DFT results

DFT (r2SCAN) run on NbGe [P213, no. 198] finished: lowest E_f (antisite pair) = 2.86 eV
DFT (r2SCAN) run on Ti6Ta3C6Sb2Cl4 [C2/m, no. 12] finished: magnetic moment per atom = 0.00 μ_B/atom
DFT (r2SCAN) run on TiHgGa2 [P4/mmm], (110) surface finished: surface energy σ = 0.89 J m⁻²
DFT (r2SCAN) run on Li32Hf16AsN31 [P3m1, no. 156] finished: formation energy = -1.31 eV per atom
DFT (r2SCAN) run on Zn3Sc2N4 [P63/mmc] finished: density = 5.54 g/cm^3, E_compound − E_competing phases = 7 meV atom⁻¹, cohesive energy (E_coh) = 4.49 eV per atom
r2SCAN+rVV10 run on (101)-oriented Ba2O surface [P4/nmm, no. 129] finished: workfunction = 2.28 eV
DFT-PBEsol run on V5W4S [Amm2] finished: cell volume per atom = 14.0 Å³ per atom
a hydrogen-like model (on r2SCAN+rVV10's band mass) run on WSi2N4 [R3m, no. 160], C_N defect (remark: a hydrogen-like estimate) finished: EA − EV of the dopant = 0.17 eV, deepest defect transition level, from the nearer of the VBM and CBM = 0.17 eV
r2SCAN+rVV10 run on PCl3 [Pnma, no. 62] finished: formation energy = -0.87 eV per atom
DFT-PBEsol run on NaCaMgZrCo3Si3 [P4/nmm, no. 129] finished: phonon-limited resistivity along the most conductive direction at 300 K = 27.83 μΩ·cm, ratio of the largest to the smallest principal resistivity = 1.68, phonon-limited electrical resistivity at 77 K from the Ziman formula = 4.73 μΩ·cm, phonon-limited temperature coefficient of resistivity α (300 K) = 0.375 % per K, Drude relaxation time at 300 K = 15.0 fs, Drude plasma frequency ωp from PBEsol = 3.18 eV
r2SCAN+D4 run on GeSb2Se4 [R3m, no. 160] finished: cell volume per atom = 26.1 Å³ per atom
r2SCAN+rVV10 run on As4O6 [I-43m, no. 217] finished: formation energy = -1.21 eV per atom; vs experiment: As4O6 (phase not stated): formation enthalpy = -1.362 eV/atom (298 K)
DFT (r2SCAN) run on CsTi15O6N12 [P-31m] finished: formation energy = -2.28 eV per atom
DFT (r2SCAN) run on Sr10Co4N9 [P4/n] (remark: the magnetic order is undecided) finished: largest site-resolved magnetic moment = 2.01 μ_B, spontaneous magnetization = 0.05 T, E(lowest non-FM order) − E(FM) = -7 meV per magnetic atom
DFT (r2SCAN) run on Ba4AgTa3O12 [R-3m, no. 166] finished: magnetic moment per atom = 0.00 μ_B/atom
DFT (r2SCAN) run on (110)-oriented Be2SnSiP4 surface [I-4, no. 82] finished: surface energy σ = 1.08 J m⁻²
r2SCAN+U run on Ba6Nd2YMo3O18 [C2/m, no. 12] finished: formation energy = -3.02 eV per atom
DFT (r2SCAN) run on Sc6Al2O [Fm-3m, no. 225] finished: G = 44 GPa, tensile modulus = 112 GPa
r2SCAN+rVV10 run on Fr2O [R-3m], (0001) surface finished: semilocal IP = 2.12 eV, electron affinity (semilocal DFT) = 1.07 eV
r2SCAN+U run on ramsdellite MnO2 [Pnma, no. 62] finished: magnetic moment per atom = 0.00 μ_B/atom
DFT (r2SCAN) run on Co2AuGe4 [R-3m, no. 166] finished: density = 9.35 g/cm^3, E_compound − E_competing phases = 47 meV atom⁻¹, cohesive energy (E_coh) = 4.07 eV per atom, N(EF) = 0.42 per eV per atom
r2SCAN+rVV10 run on (010)-oriented wurtz-stannite Li2CdSnS4 surface finished: semilocal IP = 6.31 eV, electron affinity (semilocal DFT) = 3.74 eV
DFT (r2SCAN) run on Zr16Ge16Sb5As2Te9 [P2] finished: magnetic moment per atom = 0.00 μ_B/atom
DFT (r2SCAN) run on BiSi4N7 [F-43m] finished: formation energy = -0.51 eV per atom